Simulation summary

| Crystal | Case | Functional | Remark | Nuclear quadrupole coupling constant C_Q of ⁷¹Ga [MHz] | η (EFG) |
|---|---|---|---|---|---|
| low-density non-crystalline InGaZnO$_4$ (mass density 5.24 g/cm³) | Ga atom (bonded to 4 O; 3.80 Å from the defect) at interstitial H (charge -1; as a hydroxyl; nearest metals Zn at 2.5 Å, In at 2.5 Å, In at 2.6 Å, Zn at 2.6 Å and In at 3.6 Å) | DFT (r2SCAN) | such values missed their lab check; a learned potential made the glass; metals trap two of the electrons, and in HSE06 such forms are almost never as stable as charge +1; includes a lasting rearrangement of the glass | 14.7 | 0.81 |